First-principles data

r²SCAN+rVV10 shifted to the HSE06 gap run on C46H26Cl6 [P-1] finished: optical dielectric constant = 13.1, refractive index at 589 nm = 2.11, long-wavelength birefringence = 3.537, birefringence at 589 nm = 1.062, direct absorption edge (α = 1 μm⁻¹) = 0.44 eV, calculated energy difference ΔE (absorption onset minus band gap) = 0.01 eV
r²SCAN+rVV10 shifted to the HSE06 gap run on KAg2NpCl8 [P-1, triclinic] finished: optical dielectric constant = 18.2, refractive index at 589 nm = 1.96, long-wavelength birefringence = 4.755, birefringence at 589 nm = 0.792, direct absorption edge (α = 1 μm⁻¹) = 0.31 eV, calculated energy difference ΔE (absorption onset minus band gap) = 0.10 eV